DFT results

With DFT (PBEsol), we obtain for BaInP (P3m1) a hole mass (harmonic mean over directions) of 0.345 m_e, a shear modulus (Hill average) of 22.00 GPa, a Young's modulus (Hill average) of 55.35 GPa, an elastic constant C11 of 72.63 GPa and an elastic constant C12 of 18.95 GPa.